First-principles data

According to r²SCAN+rVV10, Fm-3m Ir(111) on I4/mmm Pa(110) has an ideal work of separation of 5.68 J/m^2, a d<sub>min</sub> (film–substrate) of 2.59 Å and a contact potential difference of 1.93 eV. According to r²SCAN+rVV10 with HSE06 band edges, a SrMg<sub>2</sub>Bi<sub>2</sub>(10-11) [P-3m1]/AgCl(110) [Fm-3m] heterostructure has a valence band step from AgCl to SrMg<sub>2</sub>Bi<sub>2</sub> of 2.34 eV and a conduction band step from AgCl to SrMg<sub>2</sub>Bi<sub>2</sub> of 0.542 eV. At the r²SCAN+rVV10 level, CaS(100) [Fm-3m] on top of LaSF(001) [P4/nmm], fit 2 shows an ideal work of separation of 0.333 J/m^2, a d<sub>min</sub> (film–substrate) of 3.05 Å and an interface dipole potential of -0.447 eV. At the r²SCAN+rVV10 level, SrMnO<sub>3</sub>(100) [Pm-3m] on top of K<sub>2</sub>PaF<sub>7</sub>(11-1) [C2/c] shows an ideal work of separation of 0.729 J/m^2, a d<sub>min</sub> (film–substrate) of 1.92 Å and an interface dipole potential of 0.776 eV. At the r²SCAN level, ZrCoSi [Pnma] (remark: the magnetic order is undecided) shows a magnetic moment per atom of 0.27 μ_B/atom. At the r²SCAN+rVV10 level, CaMg<sub>2</sub>N<sub>2</sub>(0001) [P-3m1] on top of CdCN<sub>2</sub>(01-12) [R-3m], fit 2 shows an ideal work of separation of 0.866 J/m^2, a d<sub>min</sub> (film–substrate) of 2.14 Å and an interface dipole potential of -1.06 eV. At the r²SCAN+rVV10 level, the CoAl(110)/Ta-ended tungsten carbide-type TaN(10−12) interface shows an ideal work of separation of 3.75 J/m^2, a work of adhesion (limited to the metal's work of cohesion) of 3.75 J/m^2, a contact angle of 66.2 degrees and an interface spacing of 2.03 Å. At the r²SCAN+rVV10 with HSE06 band edges level, a SrCl<sub>2</sub>(111) [Fm-3m]/MoS<sub>2</sub>(0001) [R3m] heterostructure shows a valence band step from MoS<sub>2</sub> to SrCl<sub>2</sub> of -2.42 eV and a conduction band step from MoS<sub>2</sub> to SrCl<sub>2</sub> of 2.82 eV. According to HSE06+SOC, the junction between GaSb<sub>0.625</sub>P<sub>0.375</sub> and AlP (substrate: GaAs<sub>0.977</sub>P<sub>0.023</sub>(001)) has a conduction band step from GaSb0.625P0.375 to AlP of -0.599 eV, a valence band step from AlP to GaSb0.625P0.375 of 1.59 eV, a calculated E<sub>g</sub>(GaSb0.625P0.375) of 0.903 eV and a calculated E<sub>g</sub>(AlP) of 1.90 eV. According to r²SCAN+rVV10 with HSE06 band edges, a Li<sub>2</sub>S(110) [Fm-3m]/BaSrTi<sub>2</sub>O<sub>6</sub>(100) [I4mm] [perovskite (110)] heterostructure has a valence band step from BaSrTi<sub>2</sub>O<sub>6</sub> to Li<sub>2</sub>S of 1.93 eV and a conduction band step from BaSrTi<sub>2</sub>O<sub>6</sub> to Li<sub>2</sub>S of 2.95 eV. According to r²SCAN+rVV10 with HSE06 band edges, the W(100) [Im-3m]/CaTa<sub>4</sub>O<sub>11</sub>(10-12) [P6<sub>3</sub>22] interface (remark: this method failed a lab check: a barrier's change between two metals on one substrate) has an n-type Schottky barrier of 0.969 eV and a p-type Schottky barrier of 3.98 eV. At the r²SCAN+rVV10 with HSE06 band edges level, the MnIr(110) [P4/mmm]/C(110) [Fd-3m] interface (remark: this method failed a lab check: a barrier's change between two metals on one substrate) shows an n-type Schottky barrier of 4.39 eV and a p-type Schottky barrier of 0.916 eV. At the r²SCAN+rVV10 level, Al(100) [Fm-3m] on top of SrS(100) [Fm-3m] shows a d<sub>min</sub> (film–substrate) of 2.52 Å and an interface dipole potential of 1.56 eV. At the r²SCAN+U level, FeTi<sub>2</sub>O<sub>5</sub>F [I4<sub>1</sub>md] shows a ΔH<sub>f</sub> of -2.85 eV atom⁻¹. At the r²SCAN level, NaLi<sub>2</sub>LuF<sub>6</sub> [R3] shows a magnetic moment per atom of 0.00 μ_B/atom. According to r²SCAN, TiTa3C2 [P21/c] has a magnetic moment per atom of 0.00 μ_B/atom.